DFT results

Q: What does DFT-r2SCAN give for an In atom (bonded to 5 O; 3.63 Å from the defect) at an O vacancy holding one H (charge -1; as H on metal; the missing O was bonded to 3 In; nearest metals In at 2.0 Å, In at 2.6 Å, In at 2.9 Å, Zn at 3.1 Å and In at 3.6 Å) in amorphous InGaZnO4 of low density (4.75 g/cm³) (remark: not checked against measurements; a learned potential made the glass; metals trap two of the electrons, and in HSE06 such forms are almost never as stable as charge +1; without the cell's charged background, about 0.2 eV higher per unit of positive charge; with the core hole its sign may differ)?
A: The initial-state ΔBE(In 1s) vs. the In mean in the defect-free film is 0.22 eV and the initial-state chemical shift of the In 1s XPS binding energy from the same atom's defect-free value is 0.04 eV.